DFT results

Formula	Case	Theory	Remark	Result
freestanding ZrO2 membrane with (101) faces and 8 cation layers, derived from the polar oIII polymorph (Pca2_1)	polar direction [001], 1×2 periodicity, OH⁻/H⁺ adsorbed on the positive/negative surface, 1 of each ion per 74 Å² cell	r2SCAN on r2SCAN+rVV10 geometries	not checked against measurements; includes the effect of the field from its faces' net charge	slab energy in excess of the bulk crystal and free H2O at 0 K, divided by the total area of both surfaces 1.504 J/m^2; energy measured from the monoclinic (P21/c) bulk and a reservoir of free H2O at 0 K 485.1 meV per cation; formation energy per pair of surface charges from the clean film and H2O (negative when energetically favoured) -3.674 eV
gas-phase reaction Mo(CO)5 + Si(OH)(CH3)(OSiH3)2 → MoH(OSi(CH3)(OSiH3)2)(CO)5	second reactant: a molecular model of a silanol beside a methyl; surface modeled: a low-k organosilicate	PW6B95-D3(BJ)//ωB97X-D3(BJ)	not checked against measurements; the product's new H bridges the metal and a ligand's carbon	H(products) − H(reactants) at 298 K 17.6 kJ/mol